First-principles data

formula & space group & case & method & remark & result \\
\hline
Au3Ag3Sn2 & Pmm2 & - & DFT-LDA & - & N(E) within ~0.2 eV of E$_F$ 0.272 states/eV per atom \\
Sn$_6$CuAg$_5$ & P-3m1 & - & PET-OMat-S (machine-learned potential) & without LO-TO splitting & maximum zone-center phonon frequency (no LO-TO splitting) 181 cm-1 \\
Zn6S5Se & P3m1 & - & WC & - & cell volume per atom 19.7 Å³/atom \\
NiSBr & Pmmn & at the lattice parameters of CrSBr & DFT-LDA & - & N(E) within ~0.2 eV of E$_F$ 0.610 states/eV per atom \\